With DFT-PBEsol, we obtain for Mg3Sb2As4 (P-43m, cubic) a density of states within about 0.4 eV of the Fermi level of 0.265 states/eV per atom.
Calculations on V2CAs (P63/mmc, hexagonal) with DFT-PBEsol yield a formation energy of -0.6 eV per atom.
Calculations on CoPtCu2 (P4mm, tetragonal) with DFT-PBE yield a density of 12.39 g/cm³, a mean distance to the nearest neighbour of 2.555 Å, a lattice constant a of 2.695 Å, a lattice constant c of 7.034 Å and a mean distance from Pt to its 12 nearest neighbours of 2.665 Å.
Calculations on CrFeCN (P3m1, trigonal) (1 + 1 superlattice) with DFT (r2SCAN) yield a net magnetic moment of 1.1 μB per atom.
Calculations on KTlPb2I6 (Amm2) (1 + 1 superlattice) with DFT (LDA) yield a calculated band gap of 2.1 eV.
Calculations on a sheet of YCl (two layers, parallel, Cl over Cl) with vdW-DF2 yield a work function of 5.0 eV.
Calculations on AlGaAs2 (P3m1) (2 + 2 superlattice) with MACE-MPA-0+D3(BJ) (machine-learned potential) yield a shear modulus (Hill average) of 33.51 GPa and a Young's modulus (Hill average) of 88.57 GPa.
Calculations on Cu2OS (P-4m2) with DFT-PBEsol yield a density of 5.342 g/cm³, a mean distance to the nearest neighbour of 2.036 Å, a lattice constant a of 3.117 Å, a lattice constant c of 5.605 Å and a mean distance from S to its 4 nearest neighbours of 2.230 Å.
Calculations on InSn (P4/mmm, tetragonal) (1 + 1 superlattice) with DFT (r2SCAN) yield a resistivity times mean free path, ρλ (along c) of 7.667 10⁻¹⁶ Ω m².
With DFT-PBE, we obtain for TaNbS2F4 (P4/mmm, tetragonal) (1 + 1 superlattice) a density of states within about 0.4 eV of the Fermi level of 0.451 states/eV per atom.
With SCAN, we obtain for TaWCN (P3m1, trigonal) (4 + 4 superlattice) a density of states within about 0.4 eV of the Fermi level of 0.396 states/eV per atom.
Calculations on Mg2AuAgZnCd (P3m1, trigonal) (2 + 2 superlattice) with PW91 (remark: doubtful: it includes the strain energy of another functional's geometry) yield a formation energy of -0.3 eV per atom.